Simulation summary

Q: What does r2SCAN+rVV10 give for Ba₂CaIn₂As₄ (C2/m, no. 12)?
A: The mean Bader basin volume (Ba) is 28.6 Å³, the mean Bader basin volume (Ca) is 14.4 Å³, the mean Bader basin volume (In) is 21.8 Å³ and the mean Bader basin volume (As) is 35.8 Å³.

Task: estimate the r2SCAN meta-GGA result for Y₂RhPd (Fm-3m, no. 225).
Answer: mean Bader basin volume (Y) 15.0 Å³, mean Bader basin volume (Rh) 27.2 Å³ and mean Bader basin volume (Pd) 25.4 Å³

Task: estimate the r2SCAN+rVV10 result for TlCuUTe₄ (P2₁/m, no. 11).
Answer: mean Bader basin volume (Tl) 30.4 Å³, mean Bader basin volume (Cu) 14.9 Å³, mean Bader basin volume (U) 22.0 Å³ and mean Bader basin volume (Te) 35.6 Å³

Task: estimate the r2SCAN meta-GGA result for TiVB3 (Cmcm).
Answer: mean Bader basin volume (Ti) 8.0 Å³, mean Bader basin volume (V) 9.2 Å³ and mean Bader basin volume (B) 8.7 Å³